Computed values

| formula | case | method | remark | Si-29 contact hyperfine constant [MHz] | ²⁹Si dipolar hyperfine coupling T (A∥ = a_iso + 2T) [MHz] |
|---|---|---|---|---|---|
| Si-I | Au_{Si}, charge 0, spin 1/2, about C1 symmetry, nucleus: Si with 3 Si at 2.33 to 2.38 Å and 1 Au at 2.44 Å, 3.97 Å from the atom with the most spin | r2SCAN on HSE06 geometries | not the lowest state that a search found; the ground state is unsure; the isotropic part lacks core polarization | -78.1 | -20.3 |